Calculated properties

When a tellurium substitutional on bismuth (TeBi) in Sm-Au-Bi compound Sm3Au3Bi4 [I-43d] (defect formation energy minimized over growth conditions) is calculated with r2SCAN+rVV10 with HSE06 band edges, the ΔH_f (E_F = E_VBM + E_g/2) is 0.62 eV.

When an oxygen vacancy (VO) in NH4ScAs2O7 [P21/c] (Wyckoff 4e, x = 0.01, y = 0.52, z = 0.27, equilibrated with the competing phases the compound would decompose into) is calculated with r2SCAN with HSE06 band edges (remark: further charges may be stable; The perfect crystal gains by a distortion that a defect or a carrier set off in another calculation, so it is probably unstable at 0 K, and these numbers are for the undistorted form), the ΔH_f (E_F = E_VBM + E_g/2) is 0.56 eV.